Computed values

ωB97M-V//r2SCAN+rVV10 run on a-SiO2 with a surface OH coverage of 4.1 per nm², reaction O-H* + Ru(EtCp)2 → O-Ru(EtCp)* + EtCpH (Ru(EtCp)2 = bis(ethylcyclopentadienyl)ruthenium) at a full inhibitor layer of trimethoxy(propyl)silane (bound by Si(nPr)(OMe)3 + H* → SiC5H13O2* + CH4O; 2.8 per nm²), slab cell with a surface area of 1.45 nm² (remark: not checked against measurements; from a constrained structure, not a true saddle; one patch of a glass that a learned potential made; the slab has a lower form) finished: energy of the transition state with respect to the separated reactants = 6.09 eV, energy barrier with respect to the adsorbed state = 6.82 eV